formula  space group  theory  calculated band gap [eV]
C4H10N2O  P2_1/c  HSE06 hybrid DFT  7.06
RuCl2F5  P-1  HSE06 hybrid DFT  0.00
CrMnAu2  I-4m2  r2SCAN meta-GGA  0.00
Tl3Ni2F7  Cmmm  HSE06 hybrid DFT  4.05
Ca3CeNp2P6  C2/m  HSE06 hybrid DFT  1.01
Rb2BaCdP2  Pmc2_1  HSE06 hybrid DFT  0.75
BaAlGeF  P4/nmm  HSE06 hybrid DFT  0.00
Fe2GeO5  P-1  HSE06 hybrid DFT  2.96